## In-Ga-Zn oxide (amorphous, 1:1:2 metal atomic ratio), O atom (bonded to 2 Ga and 1 Zn; 2.78 Å from the defect) at an O vacancy holding two H (charge 0; as two H on metals; the missing O was bonded to 1 Ga and 2 Zn; nearest metals Ga at 1.9 Å, Zn at 1.9 Å, Zn at 2.1 Å, Zn at 3.1 Å and Ga at 3.3 Å)
HSE06 on r²SCAN geometries results
remark: such values missed their lab check; a learned potential made the glass
oxygen-17 quadrupolar coupling C_Q: 5.68 MHz

## fluorinated monoclinic HfO2(-111) surface with 18.3 F atoms per nm², one impact of a neutral 75 eV Ar atom, incident along the normal, aimed at a point 0.1 Å from the highest atom, which is F, on a line that passes 0.08 Å from F 1.8 Å above the top and 0.69 Å from Hf at the top, slab at 0 K
r²SCAN molecular dynamics results
remark: not checked against measurements; one trajectory, not a mean
kinetic energy retained by the reflected argon: 0.19 eV
reflected Ar energy as a percentage of its incident energy: 0.3 %
kinetic energy of the F ejected from the front: 26.59 eV
exit angle of the F ejected from the front (from the normal): 49 degrees
final polar angle of the scattered Ar atom relative to the surface normal: 14 deg
angle between the incident and final velocities of the scattered Ar: 166 deg

## silicon in Fd-3m, no. 227, Pd_Si at the 90° Shockley partial, Burgers vector 1/6⟨112⟩, line along ⟨110⟩, glide plane (111), core structure: glide set, with the single-period reconstruction, one defect per 15.4 Å of line
HSE06 on r²SCAN geometries results
remark: not checked against measurements
ground-state charge of the core-segregated defect with EF at the middle of the band gap: 0.00 e
stable q (bulk site, EF − EV = Eg/2): 0.00 e
(0/-1) transition level above the bulk valence band maximum for the defect at the dislocation core: 0.88 eV
charge transition level ε(+2/+1) in the bulk, relative to the VBM: 0.07 eV
charge transition level ε(+1/0) in the bulk, relative to the VBM: 0.36 eV
charge transition level ε(0/-1) in the bulk, relative to the VBM: 0.87 eV

## α-cristobalite SiO2(101) with 4.9 single silanols per nm², surface O atom (bonded to H and Si, and to Zr of the adsorbate; level with the adsorbate-free surface's top heavy atom) beside intact adsorbed Zr(OiPr)4, coverage 0.61 per nm²
r²SCAN+rVV10 results
remark: at best metastable, as a reacted form is lower
r(O-H): 0.97 Å
r(O-Si): 1.65 Å
d(O–Zr_ads): 2.42 Å

## clean Co(0001), ordered monolayer of the carboxylic acid C13H10O2 (R-COOH → RCOO* + ½ H2, R = biphenyl-4-yl), 3.17 molecules per nm², 1 per cell
BEEF-vdW on rev-vdW-DF2 geometries results
remark: this kind of calculation missed its lab check; such changes were mostly too negative
work function change upon coating: -1.17 eV

## amorphous phase of Zr2Al2O7, reaction Zr-O + HCl → Zr-Cl + H-O of one molecule with one Zr-O bond, at one 2.06 Å bond picked for a low transition state, with the attacked Zr bonded to 7 O, and the leaving O to 1 Al and 2 Zr at angles of 101° and 137° to the bond, in the product
r²SCAN+rVV10 results
remark: a learned potential made the glass; other bonds change too; the molecule falls apart with no barrier; the attacked bond doesn't fully break
Bader atomic charge Q of the attacked zirconium centre: 2.66 e
q_Bader(leaving O): -1.44 e
QTAIM charge of the molecule's Cl atom: -0.80 e
Bader effective charge of the H atom that undergoes transfer: 0.64 e

## Ge(100)-(2×1) with one SH and one H per dimer, all SH on the same side of the dimer row, reaction S-H* + Ti(NMe2)4 → S-Ti(NMe2)3* + HNMe2 (first ligand exchange), 1.28 nm² cell
HSE06-D3(BJ)//r²SCAN+rVV10 with a ωB97M-V cluster correction results
remark: not checked against measurements
adsorption energy before reaction (negative if bound): -0.83 eV
E_rxn (separated products vs. separated reactants): -0.89 eV
product-complex energy relative to the separated reactants (products adsorbed, not yet desorbed): -1.42 eV
ΔE_des of the gaseous product: 0.53 eV

## Ga-Zn-O in the amorphous phase (Ga:Zn at. ratio 2:1), O atom (of a hydroxyl; neighbours Zn at 1.89 Å (which has 4 O), Zn at 1.89 Å (4 O); H at 0.992 Å; 0.99 Å from the defect) at interstitial H (charge +1; as a hydroxyl; nearest metals Zn at 2.3 Å, Ga at 2.4 Å, Zn at 2.5 Å, Ga at 2.7 Å and Ga at 3.2 Å), 1 eV broadening, energy scale calibrated to ZnO's measured peak
r²SCAN with half a core hole results
remark: such values missed their lab check; a learned potential made the glass; includes a lasting rearrangement of the glass
O K-edge onset energy (σ = 0.25 Mb): 533.42 eV
center of gravity of the O K-edge absorption from 528 to 548 eV: 540.44 eV
energy of the 1st of 3 peaks in the oxygen K-edge X-ray absorption spectrum: 535.8 eV
energy position of oxygen K-edge XANES peak 2 of 3: 538.1 eV
O K-edge absorption peak energy (3rd of 3 peaks): 540.7 eV

## ordered Hf0.5Zr0.5O2 in Pc, no. 7, platinum substituting for hafnium, polar orthorhombic phase, Hf and Zr in alternate (001) planes, charge -3, spin 1/2, about C1 symmetry, nucleus: Zr with 7 O at 2.07 to 2.32 Å, 3.9 Å from the atom with the most spin
DD-PBE0 on HSE06 geometries results
remark: hardly checked against measurements for such a metal; this charge is never the stable one; the isotropic part lacks core polarization
Zr-91 spin-dipolar hyperfine constant A_dip (A∥ = A_iso + 2A_dip): -1.60 MHz

## zinc oxide in P63mc, no. 186, Sn_Zn at the perfect basal screw dislocation, Burgers vector 1/3⟨11-20⟩, line along ⟨11-20⟩, core structure: shuffle set, in the middle of a six-membered ring, one defect per 12.9 Å of line
HSE06 on r²SCAN geometries results
remark: the same calculation in r2SCAN missed its lab check in Si; the core shifts or is rebuilt, so it depends on the defects' spacing
binding energy to the dislocation in charge state +2 (positive = attractive): 0.45 eV

## monoclinic gallium oxide, hafnium–zinc defect pair (Hf_Ga–Zn_Ga), charge +1, spin 1/2, on the Ga site with 4 O at a mean 1.84 Å and the Ga site with 6 O at a mean 2.00 Å, about C1 symmetry, nucleus: Ga with 4 O at 1.82 to 1.87 Å, 3.19 Å from the atom with the most spin
r²SCAN on HSE06 geometries results
integrated spin magnetization in the atom's Voronoi volume: -0.003 electrons

## gaseous HfCp2Cl, name: chlorobis(cyclopentadienyl)hafnium
G0W0@ωB97X-D3(BJ)//ωB97X-D3(BJ) results
remark: not checked against measurements
electron binding energy of occupied level 13, numbered downward from the highest with degenerate levels taken together: 18.2 eV
electron binding energy of occupied level 14, numbered downward from the highest with degenerate levels taken together: 22.7 eV
electron binding energy of occupied level 15, numbered downward from the highest with degenerate levels taken together: 23.1 eV
electron binding energy of occupied level 16, numbered downward from the highest with degenerate levels taken together: 27.1 eV
electron binding energy of occupied level 17, numbered downward from the highest with degenerate levels taken together: 38.7 eV